Ag2CdSiTe4 in I-42m was studied in DFT-HSE06, where its calculated Eg^dir equals 1.07 eV and its calculated Eg^SOC equals 0.84 eV.
Within DFT-HSE06, Hg2Cd2ZnTe5 (mercury cadmium zinc telluride) in I-4m2 is found to have a calculated Eg^dir of 0.81 eV.